First-principles data

We ran r2SCAN+D3(BJ) on In2TeS4 (space group C2/m, no. 12) and found that its enthalpy of formation is -0.5 eV per atom. When GaCo2Fe3 (space group C2/m, no. 12) is calculated with DFT (PBEsol), the enthalpy of formation is -0.1 eV per atom. We ran r2SCAN meta-GGA on ordered Sr0.5Ca0.5ZnSn (space group P3m1, no. 156) (remark: doubtful: it relaxed to a cell whose proportions differ from the given one's by over 8%) and found that its enthalpy of formation is -0.6 eV per atom. When PbRb2Ge2Se4 (space group C2/m, no. 12) is calculated with HSE06 hybrid DFT, the enthalpy of formation is -0.7 eV per atom. When AgAuSc (space group P4/nmm, no. 129) is calculated with HSE06 hybrid DFT (remark: doubtful: it includes the strain energy of another functional's geometry), the enthalpy of formation is -0.6 eV per atom. When SnGe5Se12 (space group C2, no. 5) is calculated with PET-OMat-S+D3(BJ) (machine-learned potential), the enthalpy of formation is -0.2 eV per atom. We ran DFT (PBEsol) on Al3NbTi2 (space group P-3m1, no. 164) and found that its enthalpy of formation is -0.3 eV per atom. We ran r2SCAN meta-GGA on Ba2SrSn2Sb4 (space group C2/m) and found that its enthalpy of formation is -0.8 eV per atom. We ran r2SCAN-L on Rh2CaGe2 (space group I4/mmm, no. 139) (remark: doubtful: it includes the strain energy of another functional's geometry) and found that its enthalpy of formation is -0.8 eV per atom. When ordered Mg0.4Zn0.6O (space group C2, no. 5) is calculated with HSE06 hybrid DFT, the enthalpy of formation is -2.0 eV per atom. We ran PET-MAD-S 1.6 (machine-learned potential) on AlWTi2 (space group P4/mmm, no. 123) and found that its enthalpy of formation is -0.3 eV per atom. We ran DFT (PBEsol) on InRhGd4 (space group F-43m, no. 216) and found that its enthalpy of formation is -0.5 eV per atom. We ran rMS-RPBEl on Cu2Al2STe3 (space group C2) (remark: doubtful: it includes the strain energy of another functional's geometry) and found that its enthalpy of formation is -0.4 eV per atom. We ran PET-MAD-S 1.6 (machine-learned potential) on Pt4Ag (space group R-3m) and found that its enthalpy of formation is 0.0 eV per atom. We ran DFT (PBEsol) on CuNi2Mn (space group I4/mmm, no. 139) and found that its enthalpy of formation is 0.0 eV per atom. When TlInF3 (space group C2/m) is calculated with r2SCAN+SOC (remark: doubtful: it includes the strain energy of another functional's geometry), the enthalpy of formation is -2.3 eV per atom. We ran TPSS on Sc2Mg3SiO8 (space group Cm, no. 8) (remark: doubtful: it includes the strain energy of another functional's geometry) and found that its enthalpy of formation is -3.1 eV per atom. We ran r2SCAN meta-GGA on AlBaP2O8 (space group P-3m1, no. 164) and found that its enthalpy of formation is -2.7 eV per atom. When PdNi2Al3 (space group P4/mmm) is calculated with optB86b-vdW (remark: doubtful: it includes the strain energy of another functional's geometry), the enthalpy of formation is -0.7 eV per atom. We ran r2SCAN meta-GGA on Al2MoTi (space group Imm2, no. 44) and found that its enthalpy of formation is -0.3 eV per atom. When Ni8CoMn2Fe (space group P-31m, no. 162) is calculated with MACE-MPA-0 (machine-learned potential), the enthalpy of formation is 0.0 eV per atom. We ran PET-OMAD-S (machine-learned potential) on ordered Zn2MgIn0.25Ga0.75 (space group P-1, no. 2) and found that its enthalpy of formation is 0.0 eV per atom. We ran BEEF-vdW on Sn6SiO8 (space group F-43m) and found that its enthalpy of formation is -1.7 eV per atom. We ran DFT (PBEsol) on Sc3PTe (space group P21/m) and found that its enthalpy of formation is -1.2 eV per atom. When AgTi4C3 (space group P6_3/mmc, no. 194) is calculated with r2SCAN meta-GGA, the enthalpy of formation is -0.8 eV per atom. When InNa3Sb2 (space group P2_1/c, no. 14) is calculated with r2SCAN meta-GGA, the enthalpy of formation is -0.5 eV per atom. We ran vdW-DF-cx on Pd5Ni3Se8 (space group C2/m, no. 12) (remark: doubtful: it includes the strain energy of another functional's geometry) and found that its enthalpy of formation is -0.2 eV per atom. When Sc4C2F3 (space group P-3m1, no. 164) is calculated with r2SCAN meta-GGA (remark: doubtful: it includes the strain energy of another functional's geometry), the enthalpy of formation is -2.3 eV per atom. When MgSc5Ni4 (space group P4/mmm) is calculated with r2SCAN meta-GGA, the enthalpy of formation is -0.4 eV per atom. We ran SevenNet-0 (machine-learned potential) on NbMgCa4O6 (space group C2/m, no. 12) and found that its enthalpy of formation is -2.5 eV per atom. When Ru2ZnCa7O12 (space group R32, no. 155) is calculated with DFT (PBEsol), the enthalpy of formation is -2.4 eV per atom. When BaLaGe2 (space group Cmcm) is calculated with MACE-MPA-0 (machine-learned potential), the enthalpy of formation is -0.7 eV per atom.